Simulation summary

We ran DFT-HSE06 on Ir4Pt (I4/m, #87) and found that its calculated band gap Eg is 0.00 eV.
When ZnAu2F8 (C2/m, #12) is calculated with rVV10, the ΔHf is -1.47 eV atom⁻¹.
When Ta2W2Ti (C2/m) is calculated with r2SCAN+SOC, the ΔHf is -0.01 eV atom⁻¹.
We ran DFT-HSE06 on Ta3Pt4Cu (Pmmm, #47) (on the lattice of Ta3Ru4Cu) and found that its lowest zone-centre optic mode frequency (negative when imaginary) is -132.2 cm⁻¹.
We ran r2SCAN+D3(BJ) on 1T-TiTe2 (P-3m1) (+4.5% shear strain between [1-100] and [11-20]) and found that its near-Fermi-level density of states (DOS, window half-width ≈ 0.2 eV) is 0.425 states/eV per atom, its avg. Fermi velocity vF is 4.017 10⁵ m/s, its E_strain is 5.202 meV per atom and its τ is 1.416 GPa.
We ran OFR2 on Cd2SnGeP4 (I-4, #82) and found that its effective mass of electrons is 0.07 mₑ.
When NaLiAg2HfS4 (P-42m, #111) (+2% biaxial strain in the (001) plane) is calculated with DFT-HSE06, the calculated band gap Eg is 2.79 eV.
We ran MS1 on LuAlTa2O8 (Cmmm, #65) and found that its ΔHf is -3.08 eV atom⁻¹.